First-principles data

TaV2N (C2/m, no. 12) | rev-vdW-DF2 (remark: without LO-TO splitting) | highest phonon wavenumber at q = 0 (without LO–TO splitting) 707 1/cm
BaSeSO6 (R3, no. 146), (0001) biaxial strain, ε = +1.6% | PET-OMAD-S+D3(BJ) (machine-learned potential) (remark: without LO-TO splitting) | highest phonon wavenumber at q = 0 (without LO–TO splitting) 1221 1/cm
In6NP4As (P3m1, no. 156) | r2SCAN (remark: without LO-TO splitting) | highest phonon wavenumber at q = 0 (without LO–TO splitting) 502 1/cm
Ba2AgAu (P3m1, no. 156) | MACE-MPA-0 (machine-learned potential) (remark: without LO-TO splitting) | highest phonon wavenumber at q = 0 (without LO–TO splitting) 90 1/cm